ωB97M-V/SMD//B3LYP-D4 run on HF2⁻ attack in aqueous solution that breaks the Si–Si bond of SiHF-Si on a (100)-type edge of a ten-atom silicon cage passivated with hydrogen, 3 additional explicit water molecules, 1 M etchant, associative mechanism (remark: this method missed its lab check) finished: Gibbs energy of the reactant complex relative to the separated reactants (25 °C) = 16.3 kJ/mol, Gibbs energy of the intermediate relative to the separated reactants (adduct, 25 °C) = 8.8 kJ/mol, Gibbs energy of the second transition state relative to the separated reactants (Si-F forms, Si-Si breaks and 2 H transfers, 25 °C) = 60.1 kJ/mol, Gibbs energy of the product complex relative to the separated reactants (25 °C) = -98.5 kJ/mol
detailed balance with unit sticking on r2SCAN+rVV10//rev-vdW-DF2 run on N2 adsorbed on the Co/Si termination of CoSi(100) (remark: the same calculation in rev-vdW-DF2 missed its lab check on binding energies; the slab's lower magnetic state isn't used) finished: log10 of the desorption rate constant in s⁻¹ (200 °C) = 4.3, log10 of the desorption rate constant in s⁻¹ (300 °C) = 6.2, log10 of the desorption rate constant in s⁻¹ (400 °C) = 7.5
PBEsol on HSE06 geometries run on non-crystalline SiO2 layer over a non-crystalline InGaZnO4 underlayer, O vacancy (charge 0; 3.0 Å into the amorphous SiO2 from the interface; nearest its centre are Si at 1.3 Å, Si at 1.5 Å and O at 2.2 Å) in a stack (remark: atoms' shifts narrowly missed their lab check; one small model of the interface) finished: initial-state O 1s binding-energy shift caused by the defect (one atom 2.9 Å from the defect's centre) = 0.11 eV, initial-state Si 2p binding-energy shift caused by the defect (one atom 3.1 Å from the defect's centre) = 0.05 eV, initial-state O 1s binding-energy shift caused by the defect (mean over 2 atoms 3.3 Å from the defect's centre) = 0.04 eV, initial-state Si 2p binding-energy shift caused by the defect (one atom 3.5 Å from the defect's centre) = 0.03 eV, initial-state O 1s binding-energy shift caused by the defect (one atom 3.5 Å from the defect's centre) = 0.01 eV, initial-state Si 2p binding-energy shift caused by the defect (mean over 2 atoms 3.6 Å from the defect's centre, the lower in value of 2 sorts there) = 0.00 eV
LAK on r2SCAN geometries run on amorphous InGaZnO4, Ga atom (bonded to 4 O; 2.72 Å from the defect) at interstitial H (charge -1; as H on metal; nearest metals Zn at 1.6 Å, Ga at 1.8 Å, Ga at 2.7 Å, In at 3.1 Å and Ga at 3.3 Å) (remark: such values missed their lab check; a learned potential made the glass; usually not the lowest form at this charge; the sign means little, as η is near 1) finished: quadrupole coupling C_Q of ⁷¹Ga = -8.9 MHz
HSE06 run on self-trapped holes (a peroxide at charge +2) in amorphous In-Ga-Zn oxide (In:Ga:Zn = 1:2:1), on atoms within a few Å of an O site at the top of the valence band, originally bonded to Ga at 1.78 Å, Zn at 1.96 Å, In at 2.02 Å (remark: a learned potential made the glass; not checked against measurements, and a related check on crystals missed; one site in one model; includes a lasting rearrangement of the glass) finished: transition level below conduction band (+2/0) = 1.69 eV, transition level above valence band (+2/0) = 1.05 eV
r2SCAN ΔSCF on r2SCAN+rVV10 geometries run on hydroxylated (0001) slab of wurtzite ZnO (bridging OH: 5.6 nm⁻²), surface O atom (bonded to H and Zn, and to Al of the adsorbate; donating an H bond to O; 0.6 Å above the adsorbate-free surface's top heavy atom; one of 2 alike) beside reacted AlMe2Cl (split into C2H6Al (on O) and Cl (on Zn)), surface coverage 0.92 nm⁻² (remark: its lab check passed, but had no case like this; the slab has an unscreened polarization field; the slab's own field lowers the top's lines by roughly 0.2 eV against the substrate's; other products may be lower) finished: core-level O 1s binding energy (from the vacuum level of the adsorbate-free surface, calibrated to one measured line) = 534.56 eV, core-level O 1s binding-energy shift (relative to the substrate's own line) = 1.28 eV, initial-state part of the O 1s shift (relative to the substrate's own line) = -0.11 eV
B2GP-PLYP-D3(BJ)//ωB97X-D3(BJ) run on the gas-phase dissociative electron attachment e⁻ + AlMe2(CF3) → AlMe2⁻ + CF3 (remark: not checked against measurements) finished: thermochemical threshold energy at 0 K = 2.68 eV
r²SCAN run on Hf-Al compound Hf2Al3 (Fdd2, No. 43), at the r2SCAN equilibrium geometry, lattice constants ordered c < a < b finished: product ρλ of resistivity and mean free path (constant mean free path, along a) = 20.5 ×10⁻¹⁶ Ω m², product ρλ of resistivity and mean free path (constant mean free path, along b) = 25.5 ×10⁻¹⁶ Ω m², product ρλ of resistivity and mean free path (constant mean free path, along c) = 13.7 ×10⁻¹⁶ Ω m², product ρλ of resistivity and mean free path (constant mean free path, from the conductivity's mean over directions) = 18.6 ×10⁻¹⁶ Ω m²
RPBE-D3//r2SCAN+rVV10 run on pyridine adsorbed on amorphous HfO2 with 6.7 OH per nm², coverage 0.84 per nm², intact (remark: not checked against measurements; one small patch, and a learned potential made the glass) finished: adsorption energy (negative if bound) = -1.26 eV
PBEsol (partly with r2SCAN force constants) + T-matrix and Boltzmann transport run on diamond-cubic Ge (Fd-3m), interstitial Al, charge +1, no free-carrier scattering, 1e20 defects/cm³, 300 K, relaxation-time approximation (remark: the same calculation in r2SCAN missed its lab check on dopants that give free carriers; from a small supercell, whose images affect the defect strongly; the host's gap nearly or wholly closes in this functional) finished: phonon frequency (below which 50% of the heat is carried) = 0.98 THz, phonon mean free path (below which 50% of the heat is carried) = 920 nm
ωB97M-V//ωB97X-D3(BJ) run on gaseous Si(vinyl)Cl2, name: dichloro(vinyl)silicon finished: Si 3p share of the orbital emptied by vertical ionization = 42 %, Cl 3p share of the orbital emptied by vertical ionization = 21 %, Si 3s share of the orbital emptied by vertical ionization = 18 %, C 2p share of the orbital emptied by vertical ionization = 12 %, share of the orbital emptied by vertical ionization that lies outside the free atoms' occupied shells = 4 %, root-mean-square radius of the orbital emptied by vertical ionization = 1.9 Å
PBE0-D3(BJ)/SMD//B3LYP-D4 run on aqueous cleavage of the Zn-O bond of Zn(OH)(H2O)2-OSn(OH)3 (a cluster model of an oxide of In, Ga, Zn or Sn, such as IGZO or ITO) by HF with H3O⁺, pathway with the new ligand coordinating to the metal first, 3 additional explicit waters, preformed etchant complex at 1 mol/L (remark: this method missed its lab check; the change with temperature is unreliable; the metal has fewer neighbors than in many solids, so may react far more easily than its film; the metal may hold too few waters; ωB97M-V's barriers on metals are below measured ones; forms with a further bridge, which can be much lower, were left out) finished: log10 of the Eyring rate per bond in s⁻¹ (80 °C, 1 mol/L of preassociated etchant) = 10.5